Calculated properties

rev-vdW-DF2 run on the reaction NH3* + Br* → NH2* + HBr* on Mo(321) (remark: this method missed its lab check; only an estimate, as no saddle converged) finished: activation barrier with respect to the separately adsorbed reactants = 1.59 eV
rev-vdW-DF2 run on CH3C(O)CHCHCHCH* + O* -> CH3C(O)CHCHCHC* + OH* on Ru (0001) (remark: this method missed its lab check; close to its periodic image, so may depend on the cell's size) finished: activation barrier with respect to the separately adsorbed reactants = 1.42 eV